Computed values

Compound, Symmetry, Case, Functional, Remark, Surface energy [J/m²]
Zr2Hf6N(111) slab, Fm-3m, 5.1 Å film, r2SCAN+SOC, doubtful: it includes the strain energy of another functional's geometry, 1.82